{"compound": "monoclinic hafnium zirconate (HfZrO4)", "space_group": "P21/m, monoclinic", "system": "(010) surface plane, 7.1 Å thick", "method": "GGA-PBEsol", "mean distance to the nearest neighbour [Å]": 2.008, "distance between the film's outermost nuclei [Å]": 5.666, "shortest distance between two atoms [Å]": 1.989}
{"compound": "monoclinic SnSiS2Se2", "space_group": "Pm, monoclinic", "method": "HSE", "calculated smallest direct gap [eV]": 1.486}
{"compound": "orthorhombic Al5P3As2 (100)", "space_group": "Imm2, orthorhombic", "system": "3.9 Å thick", "method": "GGA-PBEsol", "electron affinity [eV]": 3.81}
{"compound": "Nb2CP", "space_group": "P63/mmc", "system": "Zr substituting for Nb, 1 in 16", "method": "GGA-PBEsol", "lattice constant a [Å]": 3.273, "lattice constant c [Å]": 11.56, "mean distance from the doped site to its 3 nearest neighbours [Å]": 2.264, "change in volume per atom [%]": 0.797}
{"compound": "orthorhombic Co4Ni3Cu5", "space_group": "Pmm2, orthorhombic", "method": "GGA-PBE", "lattice constant a [Å]": 2.492, "lattice constant b [Å]": 4.149, "lattice constant c [Å]": 13.16, "density [g/cm³]": 8.899, "mean distance to the nearest neighbour [Å]": 2.482, "mean distance from Ni to its 12 nearest neighbours [Å]": 2.516}
{"compound": "Co2NiSi6", "space_group": "Immm", "system": "(001) surface, 11.2 Å film", "method": "WC", "remark": "doubtful: it includes the strain energy of another functional's geometry", "surface energy [J/m²]": 1.96}
{"compound": "chernovite-(Y) (yttrium orthoarsenate)", "method": "HSE", "calculated widest gap near the Fermi level [eV]": 5.675, "calculated gap between filled and empty levels [eV]": 5.675}
{"compound": "NbWS2Te2", "space_group": "P-6m2", "method": "r²SCAN+rVV10", "density of states within about 0.4 eV of the Fermi level [states/eV per atom]": 0.504}
{"compound": "ilmenite-type magnesium metastannate (11-20)", "space_group": "R-3, rhombohedral", "system": "7.9 Å thick", "method": "rigid-ion Morse (force field)", "surface energy [J/m²]": 1.92}
{"compound": "GeSi2N4", "space_group": "I-42d", "system": "neutral N vacancy, 28-atom cell", "method": "GGA-PBE", "remark": "doubtful: the moment doesn't fit the electron count, so bands are partly filled on this k-mesh", "net spin moment of the cell [μB]": 0.660, "largest spin moment on one atom [μB]": 0.132}
{"compound": "HgIn2", "system": "film, in (100) orientation,, thickness ~9 Å, Au replacing the outermost Hg atoms", "method": "DFT-LDA", "work function [eV]": 4.37}
{"compound": "rhombohedral InGaSe2", "space_group": "R3m, rhombohedral", "system": "I substitutional on Se (I_Se) (next to 3 Ga), (0001) biaxial strain ε∥ = +2% (ordered-cell indexing), 1 of 14 sublattice sites", "method": "PBE+D3(BJ)", "lattice constant a [Å]": 3.971, "lattice constant c [Å]": 24.24, "mean distance from the doped site to its 3 nearest neighbours [Å]": 2.864, "change in volume per atom [%]": 0.881}
{"compound": "MgCN2", "space_group": "R-3m", "system": "neutral Mg vacancy, 32-atom cell", "method": "DFT-LDA", "remark": "doubtful: the moment doesn't fit the electron count, so bands are partly filled on this k-mesh", "net spin moment of the cell [μB]": 1.462, "largest spin moment on one atom [μB]": 0.137}
{"compound": "monoclinic Pb2SnO3", "space_group": "P21/m, monoclinic", "system": "atomically thin sheet, 2-layer", "method": "rev-vdW-DF2", "cleavage energy [J/m²]": 0.33}
{"compound": "trigonal GaAlBi2 (11-20)", "space_group": "P3m1, trigonal", "system": "11.2 Å thick", "method": "PBE+D3", "ionization potential [eV]": 4.35}
{"compound": "cubic Hf6ZrTiN8", "space_group": "Fm-3m, cubic", "method": "GGA-PBE", "volume [Å³ per atom]": 11.5}
{"compound": "monoclinic LuYO3", "space_group": "C2/m, monoclinic", "method": "r²SCAN", "density [g/cm³]": 7.868, "mean distance to the nearest neighbour [Å]": 2.233, "lattice constant a [Å]": 13.19, "lattice constant b [Å]": 3.619, "lattice constant c [Å]": 6.268, "β of the conventional cell [°]": 118.4}
{"compound": "rhombohedral GaAlSb2", "space_group": "R3m, rhombohedral", "system": "Ti substitutional on Al (Ti_Al), 1 in every 7 substituted", "method": "HSEsol", "remark": "doubtful", "calculated widest gap near the Fermi level [eV]": 0.529}
{"compound": "aluminium nitride (AlN)", "system": "film, in (001) orientation,, thickness ~8 Å, Ga replacing the outermost Al atoms", "method": "r²SCAN", "mean distance to the nearest neighbour [Å]": 2.017, "height between the outermost atoms [Å]": 6.260, "distance from a replaced site to the nearest atom of the rest of the film [Å]": 2.017}
{"compound": "hexagonal MgIn2TiN4 (11-20)", "space_group": "P-6m2, hexagonal", "system": "8.8 Å thick", "method": "HSE", "ionization potential [eV]": 4.86}
{"compound": "tetragonal ZrCuSi2 (100)", "space_group": "P4/nmm, tetragonal", "system": "5.5 Å thick", "method": "PET-OMat-S (machine-learned potential)", "surface energy [J/m²]": 1.82}
{"compound": "trigonal potassium hexafluoroplatinate (K2PtF6)", "space_group": "P-3, trigonal", "system": "neutral vacancy on the K sublattice (V_K), cell size N_atoms = 27", "method": "r²SCAN", "calculated widest gap near the Fermi level [eV]": 3.058, "calculated gap between filled and empty levels [eV]": 0.000}
{"compound": "Ta3Ti5Si8", "space_group": "Pmm2", "method": "PET-OMat-S (machine-learned potential)", "volume [Å³ per atom]": 15.3}
{"compound": "Al3GaSbAs3", "space_group": "R3m", "method": "r²SCAN", "hole mass (harmonic mean over directions) [m_e]": 0.203, "shear modulus (Hill average) [GPa]": 41.50, "Young's modulus (Hill average) [GPa]": 103.7, "energy of mixing from Al4SbAs3 and Ga4SbAs3 in the P-43m structure [meV/atom]": 2.680, "Poisson's ratio (Hill average)": 0.249, "Vickers hardness (empirical estimate) [GPa]": 6.266}